PET-OMat-S (machine-learned potential) run on cubic NaKSe [F-43m], phosphorus at the selenium position, 1/8 substitution finished: ΔE_sub = 3.12 eV
DFT-PBE run on TaNbCo4 [F-43m], Mn substituting for Co, 1 in 16 finished: ΔE_sub = -0.11 eV
SCAN run on Mg2CdZnS4 [R3m], Br substituting for S (next to 3 Mg and 1 Zn), 1 in 16 (remark: doubtful: it includes the strain energy of another functional's geometry) finished: ΔE_sub = 1.98 eV
DFT (LDA) run on rhombohedral BiSbSTe2 [R3m], lead at the antimony position, 1/7 substitution (remark: doubtful: it includes the strain energy of another functional's geometry) finished: ΔE_sub = 0.03 eV
PET-OMat-S (machine-learned potential) run on orthorhombic ordered Sn0.5Ge0.5O2 [Pmn2_1], antimony at the tin position, 1/4 substitution finished: ΔE_sub = 1.26 eV
r2SCAN+D3(BJ)-ATM run on monoclinic ordered TaAs0.75P0.25 [C2], antimony at the arsenic position (site 2 of 2), 1/12 substitution finished: ΔE_sub = 1.83 eV
rSCAN run on C15 Co2Ta [Fd-3m], niobium at the tantalum position, 1/8 substitution (remark: doubtful: it includes the strain energy of another functional's geometry) finished: ΔE_sub = 0.07 eV
DFT-PBE run on cubic ordered Hf0.5Zr0.5Mo2 [F-43m], vanadium at the hafnium position, 1/4 substitution finished: ΔE_sub = 1.63 eV